Computed values

According to rVV10, a neutral Ta-on-Mo antisite in VMo2TaS8 (P-6m2) (36-atom cell) has an average outward breathing displacement of the defect's nearest neighbours of 0.029 Å and a largest atomic shift in the host crystal of 0.031 Å. At the r2SCAN level, a neutral Nb vacancy defect (8-fold site) in tetragonal Nb3Ru5B2 (P4/mbm) (cell size N_atoms = 40) shows an average outward breathing displacement of the defect's nearest neighbours of -0.046 Å and a largest atomic shift in the host crystal of 0.138 Å. At the r2SCAN level, a neutral Co vacancy defect (8-fold site) in monoclinic Fe5Co2Ni (Pm) (cell size N_atoms = 32) shows an average outward breathing displacement of the defect's nearest neighbours of -0.053 Å and a largest atomic shift in the host crystal of 0.126 Å. At the r2SCAN level, a neutral P vacancy defect (next to 2 Ga and 2 In) in monoclinic InGa2P2Sb (Cm) (cell size N_atoms = 36) shows an average outward breathing displacement of the defect's nearest neighbours of -0.157 Å and a largest atomic shift in the host crystal of 0.470 Å. According to PBEsol, a neutral In vacancy defect (site 1 of 5) in tetragonal In12SnBi3 (P4/mmm) (cell size N_atoms = 32) has an average outward breathing displacement of the defect's nearest neighbours of -0.093 Å and a largest atomic shift in the host crystal of 0.239 Å. According to r2SCAN, a neutral Mg vacancy defect in monoclinic Na3Mg2BiO6 (C2/m) (cell size N_atoms = 36) has an average outward breathing displacement of the defect's nearest neighbours of 0.182 Å and a largest atomic shift in the host crystal of 0.204 Å. According to r2SCAN, a neutral Cr-on-Ir antisite (site 1 of 5) in CrIr5 (Amm2) (36-atom cell) has an average outward breathing displacement of the defect's nearest neighbours of -0.035 Å and a largest atomic shift in the host crystal of 0.100 Å. At the r2SCAN level, a neutral Ge vacancy in Fe3GaGe2 (P6/mmm) (36-atom cell) shows an average outward breathing displacement of the defect's nearest neighbours of -0.018 Å and a largest atomic shift in the host crystal of 0.093 Å.